Calculated properties

| Crystal | Symmetry | System | Theory | Remark | Result |
|---|---|---|---|---|---|
| first intermediate in the aqueous cleavage of the Si-Si bond of SiH(SiH3)(OH)-SiH3 (a cluster model of silicon) by F⁻ with NH4⁺ | - | 3 further explicit waters, etchant at 1 mol/L, its parts already together, associative path; at this point: adduct | ωB97M-V/SMD//B3LYP-D4 | - | bond order (Wiberg) of the Si–Si linkage to the departing fragment 0.96; q_IAO(central Si) 0.69 e; IAO-derived partial atomic charge on the Si being displaced 0.34 e; Wiberg bond order of the new Si–F bond 0.18 |
| alpha-Al2O3 | R-3c | vacancy of O next to a vacancy of O, net spin 0 μB at charge 0 and 1 μB at charge -1 | HISS | such barriers missed their lab check, and real ones can be far lower | classical activation energy for electron capture at charge 0, from the CC diagram 0.05 eV; electron capture barrier from Marcus theory (initial charge state 0) 0.02 eV |